Crystal; Symmetry; Method; Remark; Result
CaAl₂P₂ (calcium aluminum phosphide); P6₃/mmc; r²SCAN+rVV10; -; "highest hole effective mass in any crystal direction 0.66 mₑ; vertical energy spacing from the valence band edge to the next band below 1.48 eV; smallest splitting between the lowest and next conduction bands near the conduction band minimum 0.00 eV; smallest energy separation to the next band among states near the valence band maximum 1.34 eV; mean effective mass m* of the heavier charge carrier 0.37 mₑ; contrast in directionality between electrons and holes 53.5"
PbLuCuS₃ (lead lutetium copper sulfide); Cmcm; r2SCAN; -; "highest hole effective mass in any crystal direction 3.612 mₑ; vertical energy spacing from the valence band edge to the next band below 0.09 eV"
ZnSb2O4; P42/mbc; r²SCAN+rVV10; -; "highest hole effective mass in any crystal direction 2.65 mₑ; vertical energy spacing from the valence band edge to the next band below 0.11 eV; smallest splitting between the lowest and next conduction bands near the conduction band minimum 0.00 eV; smallest energy separation to the next band among states near the valence band maximum 0.00 eV; splitting between the spin-up and spin-down conduction band minima 0.00 eV; energy separation between the VBM and the opposite-spin valence band edge 0.00 eV"
BaZnO₂ (barium zinc oxide); P3₁21; r2SCAN; -; "highest hole effective mass in any crystal direction 4.42 mₑ; vertical energy spacing from the valence band edge to the next band below 0.08 eV; smallest splitting between the lowest and next conduction bands near the conduction band minimum 1.45 eV; smallest energy separation to the next band among states near the valence band maximum 0.00 eV"
PbHgBr4; C2/m; r2SCAN; -; "highest hole effective mass in any crystal direction 2.05 mₑ; vertical energy spacing from the valence band edge to the next band below 0.47 eV; smallest splitting between the lowest and next conduction bands near the conduction band minimum 1.66 eV; smallest energy separation to the next band among states near the valence band maximum 0.35 eV; average effective mass of the heavier carrier (r2SCAN) 1.37 mₑ; average effective mass m* of the heavier carrier relative to that of the lighter carrier, calculated with r²SCAN 2.45"
AlGe₂Se; P-3m1; r2SCAN; or more; highest hole effective mass in any crystal direction 50 mₑ
CsCrH3; I4/mcm; r²SCAN+rVV10; or more; highest hole effective mass in any crystal direction 50 mₑ
NiAs-type MnSe; P6₃/mmc; r2SCAN; -; "highest hole effective mass in any crystal direction 0.66 mₑ; vertical energy spacing from the valence band edge to the next band below 0.00 eV; smallest splitting between the lowest and next conduction bands near the conduction band minimum 1.04 eV; smallest energy separation to the next band among states near the valence band maximum 0.00 eV"
LiMnP (lithium manganese phosphide); P4/nmm; r²SCAN+rVV10; -; "highest hole effective mass in any crystal direction 18.59 mₑ; vertical energy spacing from the valence band edge to the next band below 0.00 eV; smallest splitting between the lowest and next conduction bands near the conduction band minimum 0.00 eV; smallest energy separation to the next band among states near the valence band maximum 0.00 eV"
Bi₃SI₃; P2₁/m; r²SCAN+rVV10; -; "highest hole effective mass in any crystal direction 49.94 mₑ; vertical energy spacing from the valence band edge to the next band below 0.36 eV; smallest splitting between the lowest and next conduction bands near the conduction band minimum 0.49 eV; smallest energy separation to the next band among states near the valence band maximum 0.22 eV; hole effective mass averaged in the layer plane 0.96 mₑ"
LiMnSb (lithium manganese antimonide); F-43m; r2SCAN; -; "highest hole effective mass in any crystal direction 1.27 mₑ; vertical energy spacing from the valence band edge to the next band below 0.10 eV; smallest splitting between the lowest and next conduction bands near the conduction band minimum 0.36 eV; smallest energy separation to the next band among states near the valence band maximum 0.02 eV"
TlSbO₃; R-3; r2SCAN; -; "highest hole effective mass in any crystal direction 1.35 mₑ; vertical energy spacing from the valence band edge to the next band below 1.57 eV; smallest splitting between the lowest and next conduction bands near the conduction band minimum 1.94 eV; smallest energy separation to the next band among states near the valence band maximum 1.42 eV"
CdI₂ (cadmium iodide); Pmma; r2SCAN; -; "highest hole effective mass in any crystal direction 2.28 mₑ; vertical energy spacing from the valence band edge to the next band below 0.19 eV; smallest splitting between the lowest and next conduction bands near the conduction band minimum 0.27 eV; smallest energy separation to the next band among states near the valence band maximum 0.00 eV; mean in-plane m_e* (r²SCAN) 0.48 mₑ"
Cu3PSe4; Pmn21; r2SCAN; -; "highest hole effective mass in any crystal direction 1.40 mₑ; vertical energy spacing from the valence band edge to the next band below 0.09 eV; smallest splitting between the lowest and next conduction bands near the conduction band minimum 0.32 eV; smallest energy separation to the next band among states near the valence band maximum 0.01 eV; mean effective mass m* of the heavier charge carrier 0.68 mₑ"
Zn₂PtTe₂I₄; P-3m1; r2SCAN; -; "highest hole effective mass in any crystal direction 7.28 mₑ; vertical energy spacing from the valence band edge to the next band below 0.52 eV; smallest splitting between the lowest and next conduction bands near the conduction band minimum 0.16 eV; smallest energy separation to the next band among states near the valence band maximum 0.15 eV; avg. in-plane m_h* from r2SCAN 0.76 mₑ"
In4TeSe5; Pm; r²SCAN+rVV10; -; "highest hole effective mass in any crystal direction 2.733 mₑ; vertical energy spacing from the valence band edge to the next band below 0.11 eV; hole effective mass averaged in the layer plane 1.40 mₑ"
In₃SCl; R3c; r²SCAN+rVV10; -; "highest hole effective mass in any crystal direction 2.53 mₑ; vertical energy spacing from the valence band edge to the next band below 0.92 eV; smallest splitting between the lowest and next conduction bands near the conduction band minimum 0.12 eV; smallest energy separation to the next band among states near the valence band maximum 0.45 eV; mean effective mass m* of the heavier charge carrier 1.75 mₑ"
Cu₃TaSe₃S; R3m; PBE; -; "highest hole effective mass in any crystal direction 1.01 mₑ; hole density-of-states effective mass 1.10 mₑ; vertical energy spacing from the valence band edge to the next band below 0.05 eV; smallest energy separation to the next band among states near the valence band maximum 0.02 eV"
BaCa₆O₇ (barium calcium oxide); Immm; a calculation of effective masses (r²SCAN on HSE06's structure, without spin-orbit coupling); or more; highest hole effective mass in any crystal direction 50 mₑ
CsMgP (cesium magnesium phosphide); P4/nmm; r²SCAN+rVV10; -; "highest hole effective mass in any crystal direction 11.03 mₑ; vertical energy spacing from the valence band edge to the next band below 0.00 eV; smallest splitting between the lowest and next conduction bands near the conduction band minimum 0.62 eV; smallest energy separation to the next band among states near the valence band maximum 0.00 eV; splitting between the spin-up and spin-down conduction band minima 0.00 eV; energy separation between the VBM and the opposite-spin valence band edge 0.00 eV"
Cu2Ga3Se4Br3; Pm; r²SCAN+D4; or more; highest hole effective mass in any crystal direction 50 mₑ
rock-salt YN; -; r2SCAN; -; "highest hole effective mass in any crystal direction 0.505 mₑ; vertical energy spacing from the valence band edge to the next band below 0.00 eV"
Cr₂S₂IBr; Pmm2; r²SCAN+rVV10; -; "highest hole effective mass in any crystal direction 3.75 mₑ; vertical energy spacing from the valence band edge to the next band below 0.32 eV; smallest splitting between the lowest and next conduction bands near the conduction band minimum 0.01 eV; smallest energy separation to the next band among states near the valence band maximum 0.06 eV"
tetragonal KCrF₃; -; r²SCAN+rVV10; -; "highest hole effective mass in any crystal direction 15.07 mₑ; vertical energy spacing from the valence band edge to the next band below 0.40 eV; smallest splitting between the lowest and next conduction bands near the conduction band minimum 0.00 eV; smallest energy separation to the next band among states near the valence band maximum 0.00 eV"
Si₅H₄; Imm2; r2SCAN; -; "highest hole effective mass in any crystal direction 9.66 mₑ; vertical energy spacing from the valence band edge to the next band below 0.22 eV; smallest splitting between the lowest and next conduction bands near the conduction band minimum 0.56 eV; smallest energy separation to the next band among states near the valence band maximum 0.18 eV"
Sn4Se3Cl2; P-3m1; r²SCAN+rVV10; -; "highest hole effective mass in any crystal direction 0.89 mₑ; vertical energy spacing from the valence band edge to the next band below 0.94 eV; smallest splitting between the lowest and next conduction bands near the conduction band minimum 0.80 eV; smallest energy separation to the next band among states near the valence band maximum 0.71 eV; splitting between the spin-up and spin-down conduction band minima 0.00 eV; energy separation between the VBM and the opposite-spin valence band edge 0.00 eV"
CaAl₂O₄ (calcium aluminum oxide); P2₁/m; a calculation of effective masses (r²SCAN on HSE06's structure, without spin-orbit coupling); or more; highest hole effective mass in any crystal direction 50 mₑ
SrFeAsH; P4/nmm; r2SCAN; or more; highest hole effective mass in any crystal direction 50 mₑ
CrSBr; P4₂/mmc; r²SCAN+rVV10; -; "highest hole effective mass in any crystal direction 2.57 mₑ; vertical energy spacing from the valence band edge to the next band below 0.33 eV; smallest splitting between the lowest and next conduction bands near the conduction band minimum 0.17 eV; smallest energy separation to the next band among states near the valence band maximum 0.21 eV"
Mg₃TeO₆; R3; r2SCAN; -; "highest hole effective mass in any crystal direction 7.179 mₑ; vertical energy spacing from the valence band edge to the next band below 0.16 eV"
Ga₄P₄Se₃S₁₃; P1; r²SCAN+rVV10; -; "highest hole effective mass in any crystal direction 1.70 mₑ; vertical energy spacing from the valence band edge to the next band below 0.54 eV; smallest splitting between the lowest and next conduction bands near the conduction band minimum 0.03 eV; smallest energy separation to the next band among states near the valence band maximum 0.37 eV; splitting between the spin-up and spin-down conduction band minima 0.00 eV; energy separation between the VBM and the opposite-spin valence band edge 0.00 eV"
SbSeBr; P3m1; r²SCAN+rVV10; -; "highest hole effective mass in any crystal direction 1.00 mₑ; vertical energy spacing from the valence band edge to the next band below 1.68 eV; smallest splitting between the lowest and next conduction bands near the conduction band minimum 0.95 eV; smallest energy separation to the next band among states near the valence band maximum 1.53 eV; mean conduction-band effective mass parallel to the layers 0.29 mₑ"